DFT results

Within DFT (r2SCAN), an In vacancy near the interface of amorphous HfO2 on amorphous In3GaZn2O8 (3.2 Å into the amorphous In3GaZn2O8 from interface 1) (remark: one site in one model; one charge is only metastable; the glass itself may hold the carrier; includes a wider rearrangement of the stack; a broken-symmetry spin state; the same calculation in HSE06 missed its lab check) is found to have an E(+2/+1) − EV, with EV of amorphous In₃GaZn₂O₈ of -0.51 eV.